Calculated properties

F6LiScSr (space group P-31c, trigonal) was studied in r2SCAN shifted to the HSE06 gap, where its refractive index at long wavelengths equals 1.44, its electronic permittivity equals 2.06, its refractive index at 589 nm equals 1.44, its birefringence at long wavelengths equals 0.004, its birefringence at 589 nm equals 0.004 and its Abbe number equals 95.

Within r2SCAN+U+rVV10 shifted to the HSE06 gap, TlPuVCl6 (space group P-31c) is found to have a refractive index at long wavelengths of 1.80, an electronic permittivity of 3.24, a refractive index at 589 nm of 1.84, a birefringence at long wavelengths of 0.047, a birefringence at 589 nm of 0.076 and a Abbe number of 16.

Within r2SCAN shifted to the HSE06 gap, HfV(PO4)3 (space group R3c) is found to have a refractive index at long wavelengths of 1.96, an electronic permittivity of 3.85, a refractive index at 589 nm of 2.16, a birefringence at long wavelengths of 0.056, a birefringence at 589 nm of 0.092 and an onset of direct absorption at 1 per μm of 2.66 eV.

Within r2SCAN shifted to the HSE06 gap, Li4O6TaY (space group C2, monoclinic) is found to have a refractive index at long wavelengths of 1.88, an electronic permittivity of 3.52, a refractive index at 589 nm of 1.91, a birefringence at long wavelengths of 0.064, a birefringence at 589 nm of 0.068 and a Abbe number of 42.

Within r2SCAN+U shifted to the HSE06 gap, SnV3O8 (space group P1) is found to have a refractive index at long wavelengths of 2.54, an electronic permittivity of 6.43, a refractive index at 589 nm of 2.88, a birefringence at long wavelengths of 0.251, a birefringence at 589 nm of 0.458 and an onset of direct absorption at 1 per μm of 2.38 eV.

Within r2SCAN+rVV10 shifted to the HSE06 gap, CsTaSBr4 (space group C2) is found to have a refractive index at long wavelengths of 2.08, an electronic permittivity of 4.32, a refractive index at 589 nm of 2.18, a birefringence at long wavelengths of 0.099, a birefringence at 589 nm of 0.119 and a Abbe number of 13.

Rb2SrThSe4 (space group P2/m) was studied in r2SCAN+rVV10 shifted to the HSE06 gap, where its refractive index at long wavelengths equals 2.18, its electronic permittivity equals 4.77, its refractive index at 589 nm equals 2.31, its birefringence at long wavelengths equals 0.108, its birefringence at 589 nm equals 0.140 and its Abbe number equals 12.

Within r2SCAN+rVV10 shifted to the HSE06 gap, (N2H6)Br2·2H2O (space group P2_1/c, monoclinic) is found to have a refractive index at long wavelengths of 1.67, an electronic permittivity of 2.80, a refractive index at 589 nm of 1.70, a birefringence at long wavelengths of 0.046, a birefringence at 589 nm of 0.050 and a Abbe number of 43.

NbO9P3 (space group Cc, monoclinic) was studied in r2SCAN shifted to the HSE06 gap, where its refractive index at long wavelengths equals 1.65, its electronic permittivity equals 2.74, its refractive index at 589 nm equals 1.86, its birefringence at long wavelengths equals 0.046, its birefringence at 589 nm equals 0.265 and its onset of direct absorption at 1 per μm equals 2.13 eV.

Within r2SCAN shifted to the HSE06 gap, CuNaS3U (space group Cmcm, orthorhombic) is found to have a refractive index at long wavelengths of 2.41, an electronic permittivity of 5.79, a refractive index at 589 nm of 2.62, a birefringence at long wavelengths of 0.331, a birefringence at 589 nm of 0.520 and an onset of direct absorption at 1 per μm of 2.45 eV.

Within r2SCAN+U shifted to the HSE06 gap, Ba2MnO6Ta (space group I4/mmm, tetragonal) is found to have a refractive index at long wavelengths of 2.12, an electronic permittivity of 4.50, a refractive index at 589 nm of 2.19, a birefringence at long wavelengths of 0.132, a birefringence at 589 nm of 0.169 and an onset of direct absorption at 1 per μm of 3.00 eV.

Within r2SCAN shifted to the HSE06 gap + SOC, BiCuO2 (space group R-3m) is found to have a refractive index at long wavelengths of 2.40, an electronic permittivity of 5.74, a refractive index at 589 nm of 2.57, a birefringence at long wavelengths of 0.157, a birefringence at 589 nm of 0.211 and an onset of direct absorption at 1 per μm of 2.63 eV.

Experiment gives MgCO3 (R-3c) a refractive index of 1.634 (calcite type, geometric mean of ordinary (twice) and extraordinary indices) and a size of the birefringence of 0.202 (magnesite, single crystal, at 589 nm). calcite-type magnesium carbonate was studied in r2SCAN shifted to the HSE06 gap, where its refractive index at long wavelengths equals 1.64, its electronic permittivity equals 2.68, its refractive index at 589 nm equals 1.65, its birefringence at long wavelengths equals 0.189, its birefringence at 589 nm equals 0.198 and its Abbe number equals 73.

Ce2Na3Se6Ti (space group C2/m, monoclinic) was studied in r2SCAN+rVV10 shifted to the HSE06 gap, where its refractive index at long wavelengths equals 2.30, its electronic permittivity equals 5.28, its refractive index at 589 nm equals 2.53, its birefringence at long wavelengths equals 0.178, its birefringence at 589 nm equals 0.330 and its onset of direct absorption at 1 per μm equals 2.18 eV.

Within r2SCAN+rVV10 shifted to the HSE06 gap, Br2CLu2 (space group R-3m, rhombohedral) is found to have a refractive index at long wavelengths of 2.61, an electronic permittivity of 6.83, a refractive index at 589 nm of 2.82, a birefringence at long wavelengths of 0.283, a birefringence at 589 nm of 0.259 and an onset of direct absorption at 1 per μm of 1.82 eV.

Within r2SCAN+U shifted to the HSE06 gap, BiCoO5Zn (space group P2_1/c, monoclinic) is found to have a refractive index at long wavelengths of 2.26, an electronic permittivity of 5.11, a refractive index at 589 nm of 2.57, a birefringence at long wavelengths of 0.223, a birefringence at 589 nm of 0.338 and an onset of direct absorption at 1 per μm of 2.05 eV.

Within r2SCAN shifted to the HSE06 gap, LiBiZnF6 (space group P-31c) is found to have a refractive index at long wavelengths of 1.63, an electronic permittivity of 2.66, a refractive index at 589 nm of 1.65, a birefringence at long wavelengths of 0.009, a birefringence at 589 nm of 0.010 and a Abbe number of 44.

Within r2SCAN+rVV10 shifted to the HSE06 gap, Cl4CsCuK (space group P2_1/m, monoclinic) is found to have a refractive index at long wavelengths of 1.70, an electronic permittivity of 2.89, a refractive index at 589 nm of 1.78, a birefringence at long wavelengths of 0.090, a birefringence at 589 nm of 0.180 and an onset of direct absorption at 1 per μm of 2.47 eV.

Sr2Mg2Sb3 (space group C2/m) was studied in r2SCAN+rVV10 shifted to the HSE06 gap, where its refractive index at long wavelengths equals 3.11, its electronic permittivity equals 9.67, its refractive index at 589 nm equals 3.47, its birefringence at long wavelengths equals 0.300, its birefringence at 589 nm equals 0.084 and its onset of direct absorption at 1 per μm equals 1.27 eV.

Within r2SCAN+U+rVV10 shifted to the HSE06 gap, Cl4HgW (space group P-1, triclinic) is found to have a refractive index at long wavelengths of 2.22, an electronic permittivity of 4.92, a refractive index at 589 nm of 2.46, a birefringence at long wavelengths of 0.321, a birefringence at 589 nm of 0.665 and an onset of direct absorption at 1 per μm of 2.31 eV.

Within r2SCAN shifted to the HSE06 gap, ScVIr2Sb2 (space group Pmn21) is found to have a refractive index at long wavelengths of 3.99, an electronic permittivity of 15.9, a refractive index at 589 nm of 5.54, a birefringence at long wavelengths of 0.024, a birefringence at 589 nm of 0.332 and an onset of direct absorption at 1 per μm of 1.77 eV.

Within r2SCAN shifted to the HSE06 gap, yttrium heptatantalate (space group P-6c2, hexagonal) is found to have a refractive index at long wavelengths of 2.15, an electronic permittivity of 4.62, a refractive index at 589 nm of 2.20, a birefringence at long wavelengths of 0.060, a birefringence at 589 nm of 0.070 and a Abbe number of 29.

Within r2SCAN shifted to the HSE06 gap, AsKNa2O4 (space group Pmn2_1, orthorhombic) is found to have a refractive index at long wavelengths of 1.56, an electronic permittivity of 2.44, a refractive index at 589 nm of 1.58, a birefringence at long wavelengths of 0.005, a birefringence at 589 nm of 0.005 and a Abbe number of 51.

B6Co4O13 (space group I-43m, cubic) was studied in r2SCAN+U shifted to the HSE06 gap, where its refractive index at long wavelengths equals 1.76, its electronic permittivity equals 3.08, its refractive index at 589 nm equals 1.78, its Abbe number equals 50, its onset of direct absorption at 1 per μm equals 4.85 eV and its computed onset above band gap equals 0.09 eV.